DFT results

AlMo(PO4)3 in R-3 was studied in r2SCAN, where its magnetic moment equals 0.00 μB per atom. Within r2SCAN, NiCo2AsTe2 in Cmcm is found to have a largest atomic moment of 1.32 μB, a magnetisation of 0.00 T, a size of the spin polarisation at Fermi level of 0.00 % and a lead of parallel spins over the best other order of -64 meV per magnetic atom. Within the study of adsorption in HSE06 (starting from r2SCAN's structures), a (100) slab of GaCrO3 in C2/m (slab: large) is found to have an adsorption energy of OH by HSE06 of 1.26 eV. Within r2SCAN+rVV10, Na2YBiTe4 in P2/m is found to have a bulk modulus of 33 GPa. Within the study of a defect (r2SCAN, against HSE06's band edges), a hydrogen interstitial defect in BeCN2 in Cmc21 is found to have a defect's formation energy in mid-gap, under the growth that favours it of 0.53 eV. Ba4MnCu4Al in P2/m was studied in r2SCAN+rVV10, where its density equals 4.73 g/cm³, its energy above competing phases equals 44 meV/atom, its cohesive energy equals 3.33 eV/atom and its states at Fermi level equals 0.74 per eV per atom. Within r2SCAN, Pd6Se in P4/mmm is found to have a mean surface energy of the equilibrium shape of 1.05 J/m², a share of the equilibrium shape on its main form of face of 33 %, a flatness of the equilibrium shape of 1.69, an elongation of the equilibrium shape of 1, a sphericity of the equilibrium shape of 0.91 and a formation energy of a 5 nm particle of 0.039 eV per atom. ZrPtAu in I4mm was studied in r2SCAN, where its volume equals 18.1 Å³ per atom. A (101) slab of CaFe2O4-type strontium indate was studied in r2SCAN, where its surface energy equals 1.37 J/m². Within r2SCAN, SrCaAlSbO6 in Pc is found to have a magnetic moment of 0.00 μB per atom. Nb2N3 in Fddd was studied in r2SCAN, where its density equals 6.23 g/cm³, its energy above competing phases equals 111 meV/atom, its cohesive energy equals 6.48 eV/atom and its states at Fermi level equals 0.30 per eV per atom. PbMg8Si7F48 in P1 was studied in r2SCAN, where its density equals 3.52 g/cm³, its energy above competing phases equals 56 meV/atom and its cohesive energy equals 4.85 eV/atom.